Simulation summary

- H interstitial in an amorphous In-W mixed oxide (In:W = 5:1 by moles of metal), number of atoms: 165, sample index: 6, Fermi level: CBM, reference: ½H2: DD-PBE0 (remark: a learned potential made the glass; the activation energy is too high, to judge by measurements on In-Ga-Zn oxides) lowest formation energy plus long-range migration barrier (charge +1) 0.91 eV